Relaxed structures from a DFT study of O on Se's site next to Ta on W's site in WSe2 (P63/mmc); 2H polytype, at the measured lattice

They can include metastable forms, forms that only their symmetry keeps from distorting, and reference structures, such as a clean host or a free molecule. Many lattices were held, and may come from another functional. Learned potentials proposed many of the starting structures, and made any amorphous part.

A supercell with the defect (1 O, 47 Se, 1 Ta and 23 W atoms, charge -1), relaxed in r2SCAN:
72
Lattice="-9.846 5.6846 0 -9.846 -5.6846 0 3.282 0 12.96" pbc="T T T"
Se -8.195 -4.737 1.562
Se -13.12 -1.896 1.562
Se -9.835 -1.895 1.563
Se -6.55 -1.894 1.563
Se -3.279 -1.892 1.565
Se -14.759 0.948 1.563
Se -11.48 0.947 1.562
Se -8.193 0.946 1.562
Se -4.914 0.938 1.563
Se -1.633 0.945 1.563
Se -9.838 3.79 1.563
Se -6.554 3.786 1.562
W -9.834 -3.79 3.229
W -6.552 -3.789 3.23
W -14.758 -0.947 3.23
W -11.476 -0.948 3.229
W -8.191 -0.948 3.23
W -4.914 -0.948 3.238
W -1.632 -0.948 3.231
W -13.117 1.895 3.23
W -9.834 1.893 3.227
W -6.551 1.893 3.231
W -3.273 1.894 3.228
W -8.192 4.737 3.228
Se -8.195 -4.739 4.897
Se -13.118 -1.895 4.897
Se -9.835 -1.894 4.896
Se -6.557 -1.898 4.902
Se -3.273 -1.899 4.9
Se -14.759 0.947 4.898
Se -11.475 0.946 4.897
Se -8.195 0.946 4.897
Se -4.912 0.949 4.901
Se -1.631 0.951 4.894
Se -9.833 3.788 4.893
Se -6.553 3.788 4.897
Se -1.621 -0.932 7.87
Se -9.862 -3.781 8.06
Se -6.568 -3.786 8.076
Se -14.775 -0.951 8.086
Se -11.492 -0.947 8.074
Se -8.215 -0.941 8.086
Se -4.941 -0.946 8.055
Se -13.14 1.887 8.055
Se -9.843 1.911 8.068
Se -6.569 1.896 8.076
Se -3.273 1.897 8.068
Se -8.207 4.726 8.062
W -8.221 -4.74 9.722
W -13.126 -1.901 9.743
W -9.863 -1.9 9.743
W -6.573 -1.897 9.743
Ta -3.187 -1.833 9.694
W -4.921 0.949 9.732
W -1.638 0.853 9.672
W -14.781 0.95 9.743
W -11.489 0.953 9.729
W -8.213 0.961 9.745
W -6.58 3.785 9.744
W -9.929 3.851 9.674
O -1.621 -0.929 10.722
Se -9.891 -3.847 11.38
Se -6.583 -3.795 11.399
Se -14.774 -0.95 11.406
Se -11.491 -0.939 11.405
Se -8.215 -0.945 11.407
Se -4.886 -0.943 11.407
Se -3.238 1.836 11.38
Se -13.109 1.93 11.405
Se -6.563 1.894 11.407
Se -9.883 1.972 11.378
Se -8.28 4.736 11.382

A supercell with the defect (1 O, 47 Se, 1 Ta and 23 W atoms, charge -1), relaxed in HSE06:
72
Lattice="-9.846 5.6846 0 -9.846 -5.6846 0 3.282 0 12.96" pbc="T T T"
Se -8.192 -4.737 1.574
Se -13.117 -1.897 1.575
Se -9.833 -1.895 1.574
Se -6.548 -1.894 1.576
Se -3.277 -1.893 1.578
Se -14.756 0.949 1.574
Se -11.478 0.947 1.574
Se -8.19 0.945 1.574
Se -4.911 0.939 1.577
Se -1.631 0.945 1.575
Se -9.836 3.79 1.575
Se -6.552 3.786 1.574
W -9.833 -3.79 3.229
W -6.55 -3.789 3.23
W -14.756 -0.947 3.229
W -11.474 -0.948 3.229
W -8.19 -0.948 3.23
W -4.912 -0.948 3.239
W -1.63 -0.948 3.231
W -13.115 1.895 3.231
W -9.832 1.893 3.227
W -6.549 1.893 3.23
W -3.271 1.894 3.229
W -8.191 4.737 3.228
Se -8.193 -4.739 4.884
Se -13.116 -1.895 4.883
Se -9.834 -1.895 4.884
Se -6.555 -1.898 4.889
Se -3.271 -1.898 4.888
Se -14.757 0.946 4.886
Se -11.473 0.946 4.884
Se -8.193 0.947 4.884
Se -4.91 0.949 4.889
Se -1.629 0.949 4.882
Se -9.831 3.787 4.881
Se -6.551 3.789 4.884
Se -1.622 -0.931 7.883
Se -9.866 -3.783 8.073
Se -6.57 -3.786 8.088
Se -14.777 -0.951 8.098
Se -11.494 -0.946 8.085
Se -8.218 -0.941 8.097
Se -4.944 -0.945 8.068
Se -13.142 1.887 8.069
Se -9.844 1.913 8.082
Se -6.57 1.897 8.086
Se -3.274 1.897 8.081
Se -8.211 4.726 8.075
W -8.223 -4.74 9.722
W -13.126 -1.9 9.743
W -9.866 -1.899 9.741
W -6.577 -1.898 9.742
Ta -3.187 -1.832 9.697
W -14.786 0.949 9.743
W -1.639 0.852 9.674
W -11.489 0.952 9.729
W -8.213 0.962 9.744
W -4.923 0.952 9.731
W -6.582 3.784 9.744
W -9.931 3.851 9.676
O -1.622 -0.929 10.714
Se -9.892 -3.844 11.366
Se -6.586 -3.795 11.387
Se -14.776 -0.951 11.394
Se -11.493 -0.938 11.393
Se -8.219 -0.944 11.393
Se -4.895 -0.941 11.393
Se -3.241 1.839 11.367
Se -13.114 1.925 11.392
Se -6.565 1.894 11.394
Se -9.882 1.97 11.366
Se -8.278 4.736 11.369

A supercell with the defect (1 O, 47 Se, 1 Ta and 23 W atoms, charge -1), relaxed in PBEsol:
72
Lattice="-9.846 5.6846 0 -9.846 -5.6846 0 3.282 0 12.96" pbc="T T T"
Se -8.193 -4.737 1.56
Se -13.118 -1.896 1.561
Se -9.833 -1.896 1.561
Se -6.549 -1.895 1.564
Se -3.275 -1.893 1.567
Se -14.757 0.949 1.561
Se -11.478 0.946 1.56
Se -8.19 0.945 1.56
Se -4.911 0.94 1.565
Se -1.632 0.944 1.562
Se -9.836 3.79 1.562
Se -6.552 3.786 1.56
W -9.833 -3.79 3.232
W -6.55 -3.789 3.233
W -14.756 -0.947 3.231
W -11.474 -0.948 3.231
W -8.19 -0.948 3.232
W -4.911 -0.948 3.242
W -1.629 -0.948 3.235
W -13.114 1.895 3.234
W -9.831 1.893 3.229
W -6.549 1.893 3.234
W -3.27 1.895 3.232
W -8.19 4.737 3.23
Se -8.193 -4.739 4.903
Se -13.116 -1.895 4.902
Se -9.834 -1.895 4.901
Se -6.555 -1.898 4.908
Se -3.27 -1.899 4.907
Se -14.757 0.947 4.904
Se -11.472 0.946 4.903
Se -8.193 0.946 4.903
Se -4.91 0.949 4.908
Se -1.628 0.95 4.902
Se -9.83 3.787 4.899
Se -6.551 3.789 4.902
Se -1.622 -0.931 7.863
Se -4.944 -0.945 8.05
Se -13.142 1.886 8.049
Se -9.864 -3.782 8.055
Se -6.567 -3.785 8.071
Se -14.777 -0.952 8.078
Se -11.495 -0.948 8.068
Se -8.219 -0.94 8.079
Se -9.846 1.912 8.064
Se -6.572 1.896 8.069
Se -3.275 1.896 8.064
Se -8.209 4.726 8.056
W -8.221 -4.739 9.718
W -13.129 -1.902 9.741
W -9.864 -1.898 9.74
W -6.577 -1.893 9.739
Ta -3.19 -1.834 9.692
W -14.782 0.948 9.739
W -4.926 0.949 9.729
W -1.639 0.852 9.672
W -11.493 0.951 9.726
W -8.216 0.96 9.743
W -6.581 3.785 9.741
W -9.931 3.853 9.673
O -1.62 -0.928 10.717
Se -9.891 -3.842 11.38
Se -6.583 -3.793 11.399
Se -14.776 -0.951 11.408
Se -11.494 -0.939 11.407
Se -8.218 -0.944 11.41
Se -4.895 -0.944 11.407
Se -3.241 1.838 11.38
Se -13.116 1.925 11.404
Se -6.566 1.894 11.409
Se -9.883 1.97 11.378
Se -8.276 4.736 11.381

A supercell with the defect (1 O, 47 Se, 1 Ta and 23 W atoms, charge -1), relaxed in RPBE:
72
Lattice="-9.846 5.6846 0 -9.846 -5.6846 0 3.282 0 12.96" pbc="T T T"
Se -8.195 -4.736 1.537
Se -13.121 -1.896 1.538
Se -9.837 -1.896 1.537
Se -6.549 -1.894 1.536
Se -3.281 -1.892 1.538
Se -14.761 0.948 1.537
Se -11.481 0.946 1.537
Se -8.192 0.946 1.536
Se -4.915 0.938 1.536
Se -1.634 0.944 1.538
Se -9.839 3.79 1.537
Se -6.554 3.786 1.538
W -9.835 -3.79 3.228
W -6.553 -3.789 3.229
W -14.758 -0.947 3.229
W -11.476 -0.948 3.228
W -8.192 -0.949 3.227
W -4.914 -0.948 3.237
W -1.633 -0.949 3.23
W -13.118 1.895 3.229
W -9.834 1.892 3.225
W -6.551 1.892 3.229
W -3.274 1.893 3.227
W -8.193 4.737 3.227
Se -8.196 -4.739 4.92
Se -13.119 -1.897 4.92
Se -9.836 -1.895 4.919
Se -6.557 -1.898 4.923
Se -3.275 -1.899 4.923
Se -14.76 0.947 4.921
Se -11.477 0.946 4.919
Se -8.196 0.945 4.92
Se -4.913 0.949 4.925
Se -1.632 0.949 4.916
Se -9.834 3.786 4.915
Se -6.554 3.788 4.919
Se -1.621 -0.932 7.858
Se -9.861 -3.782 8.039
Se -4.942 -0.944 8.032
Se -13.138 1.886 8.031
Se -9.843 1.911 8.047
Se -3.273 1.897 8.046
Se -8.206 4.728 8.039
Se -6.566 -3.785 8.054
Se -14.775 -0.951 8.06
Se -11.491 -0.948 8.051
Se -8.214 -0.94 8.061
Se -6.569 1.896 8.052
W -8.218 -4.739 9.724
W -13.127 -1.901 9.743
W -9.86 -1.899 9.743
W -6.573 -1.893 9.744
Ta -3.193 -1.837 9.698
W -14.778 0.949 9.743
W -4.923 0.949 9.733
W -1.637 0.857 9.678
W -11.49 0.952 9.729
W -8.214 0.96 9.745
W -9.924 3.849 9.68
W -6.579 3.787 9.744
O -1.619 -0.929 10.756
Se -9.888 -3.842 11.405
Se -6.578 -3.793 11.422
Se -14.774 -0.95 11.431
Se -11.491 -0.939 11.428
Se -8.216 -0.943 11.433
Se -4.89 -0.942 11.433
Se -3.239 1.84 11.405
Se -13.111 1.926 11.43
Se -6.563 1.895 11.43
Se -9.881 1.968 11.404
Se -8.273 4.736 11.407
